DFT results

Compound	Space group	Case	Functional	Remark	Result	experiment
WMoCSi	P3m1	-	PBE	-	enthalpy of formation -0.06 eV atom⁻¹	-
lithium metal	#229	-	WC	doubtful: it includes the strain energy of another functional's geometry	energy relative to the R-3m phase 2.82 meV per atom	-
InGaN2	P3m1	-2% biaxial strain in the (0001) plane	SevenNet-l3i5 (machine-learned potential)	-	lowest Γ-point phonon frequency excluding acoustic modes (imaginary reported as negative) 106.1 cm-1	-
GaAlPAs	#25	+0.5% isotropic strain within the (001) plane	PBEsol	-	lowest Γ-point phonon frequency excluding acoustic modes (imaginary reported as negative) 59.13 cm-1; mean high-frequency relative permittivity 10.54; direction-averaged n(0) 3.246	-
Bi2IBr	Cm	+1.5% shear strain between [100] and [010]	PBE+D3(BJ)	-	electron band mass 0.23 mₑ	-
ordered Hf0.5Zr0.5O2	#11	-	PBEsol	-	electron band mass 0.84 mₑ	-
alpha-molybdenum diboride	-	+2.25% shear deformation between [0001] and [11-20]	PBEsol	doubtful: differences from other cells or methods may come from unequal k-meshes, smearings or other settings	lowest Γ-point phonon frequency excluding acoustic modes (imaginary reported as negative) 291.7 cm-1	-
chalcopyrite AgGaSe2	I-42d	+0.8% uniaxial strain along [100]	PET-OMat-S (machine-learned potential)	-	strain energy E_s 0.187 meV per atom; stress along the uniaxial loading direction (positive for tension) 0.281 GPa	-
In2AlP2As	#8	-	PET-MAD-S 1.6+D3(BJ) (machine-learned potential)	-	Voigt–Reuss–Hill shear modulus 34.04 GPa; Young's modulus (Voigt–Reuss–Hill average) 87.48 GPa; ν_H 0.285; hardness (Vickers, empirical estimate) 5.140 GPa; polycrystalline longitudinal sound velocity 5.026 km/s; polycrystalline transverse sound velocity 2.756 km/s	-
ordered Ge0.25Si0.75O2	#42	-	PBE+D3(BJ)	doubtful: it includes the strain energy of another functional's geometry	enthalpy of formation -2.35 eV atom⁻¹	-
hafnium germanate	#30	-	MACE-MPA-0 (machine-learned potential)	doubtful: it relaxed to a cell whose proportions differ from the given one's by over 8%	Voigt–Reuss–Hill shear modulus 79.10 GPa; Young's modulus (Voigt–Reuss–Hill average) 212.9 GPa; ν_H 0.346; polycrystalline longitudinal sound velocity 6.323 km/s; polycrystalline transverse sound velocity 3.071 km/s; Debye temperature from elastic wave velocities 470.7 K	-
Sn2GeCdO4	-	sheet	MACE-MPA-0 (machine-learned potential)	-	lowest Γ-point phonon frequency excluding acoustic modes (imaginary reported as negative) -162.6 cm-1	-
MgCdGe2O4	#6	at the lattice parameters of MgCdSn2O4	HSE06@PBE	-	calculated VBM–CBM gap 1.86 eV	-
Mg5ZnO6	C2/m	+1.5% shear strain between [001] and [010]	PBEsol+U	-	electron band mass 0.33 mₑ	-
HfZr2Mn2Ge6	Pmmn	-	PBE	-	enthalpy of formation -0.43 eV atom⁻¹	-
HfSnSi2O8	#119	-1% isotropic strain within the (110) plane	PBEsol	-	strain perpendicular to the (110) plane 1.208 %	-
tetragonal perovskite PTO	-	+2% isotropic strain within the (001) plane	PBE	-	strain perpendicular to the (001) plane -4.825 %	-
platinum digermanide	#139	-	PET-OMat-S (machine-learned potential)	-	enthalpy of formation -0.01 eV atom⁻¹	-
scandia	#43	-	PBE+D3(BJ)	-	density 4.141 g/cm³; mean distance to the closest neighbouring atom 2.063 Å; unit-cell parameter a 10.00 Å; lattice parameter b 14.55 Å; lattice constant c 3.039 Å; avg. NN distance at the Sc site (3 neighbors) 2.085 Å	Sc2O3 (cubic, Ia-3): density = 3.864 g/cm³ (298 K)
scandium tantalate	#115	-	LDA	doubtful	mean distance to the closest neighbouring atom 1.994 Å; shortest Ta–neighbor distance in the first coordination shell 1.959 Å; maximum first-shell bond length around tantalum 1.959 Å	-
LiInPCl	#160	-	TASK	-	calculated minimum direct energy gap 2.550 eV	-
HfWC2	#166	-	r2SCAN	-	cell volume per atom 11.2 Å³ per atom	-
SnSi5C6	P3m1	+0.75% biaxial strain in the (0001) plane	PET-OMat-S (machine-learned potential)	-	cell volume per atom 11.6 Å³ per atom	-
Lu2Fe3Si5	#72	-	PET-OMat-S (machine-learned potential)	-	lowest Γ-point phonon frequency excluding acoustic modes (imaginary reported as negative) 82.02 cm-1	-